When the (Ti_Si + Mg_Si) complex in β-Si3N4 in P6_3/m (in the q = -2 charge state) is calculated with r²SCAN (remark: such values missed their lab check), the initial-state N 1s BE shift vs. pristine bulk (one atom, 3.0 Å from defect center) is -2.51 eV, the initial-state N 1s BE shift vs. pristine bulk (one atom at 3.2 Å from the defect center, lower-valued of 2 distinct environments there) is -2.56 eV, the N 1s BE(defective) − BE(pristine), initial state only, single atom, higher-valued of 2 kinds of site at 3.2 Å from the defect centre is -1.43 eV, the initial-state Si 2p BE shift vs. pristine bulk (one atom, 3.6 Å from defect center) is -0.83 eV, the initial-state Si 2p BE shift vs. pristine bulk (one atom, 3.7 Å from defect center) is -1.36 eV and the initial-state Si 2p BE shift vs. pristine bulk (one atom at 3.9 Å from the defect center, lower-valued of 2 distinct environments there) is -1.46 eV.
We ran r²SCAN on the (Sc_Ga + F_N) complex in alpha-GaN (in the q = +2 charge state) (remark: such values missed their lab check) and found that its average initial-state N 1s core-level shift (CLS, binding-energy scale) from pristine bulk for 2 atoms in the shell 2.6 Å from the defect center, lower in value of the shell's 2 environments is 0.35 eV, its N 1s BE(defective) − BE(pristine), initial state only, single atom, higher-valued of 2 kinds of site at 2.6 Å from the defect centre is 0.43 eV, its initial-state N 1s BE shift vs. pristine bulk (one atom, 3.0 Å from defect center) is 1.12 eV, its initial-state N 1s BE shift vs. the perfect crystal (avg. of 4 atoms, 3.3 Å from defect center) is 1.01 eV, its initial-state N 1s BE shift vs. the perfect crystal (avg. of 2 atoms, 3.7 Å from defect center) is 0.95 eV and its initial-state N 1s BE shift vs. the perfect crystal (avg. of 2 atoms, 4.0 Å from defect center) is 0.94 eV.
When Mg on B's site next to N on B's site in h-BN in P63/mmc (at the measured lattice, charge +1) is calculated with r²SCAN (remark: such values missed their lab check), the initial-state N 1s BE shift vs. pristine bulk (one atom, 1.0 Å from defect center) is 2.97 eV, the initial-state N 1s BE shift vs. pristine bulk (one atom at 1.8 Å from the defect center, lower-valued of 2 distinct environments there) is -1.17 eV, the N 1s BE(defective) − BE(pristine), initial state only, single atom, higher-valued of 2 kinds of site at 1.8 Å from the defect centre is 8.59 eV, the initial-state N 1s BE shift vs. pristine bulk (one atom, 2.2 Å from defect center) is 3.90 eV, the initial-state N 1s BE shift vs. pristine bulk (one atom, 2.4 Å from defect center) is -1.77 eV and the initial-state N 1s BE shift vs. pristine bulk (one atom, 3.0 Å from defect center) is 1.71 eV.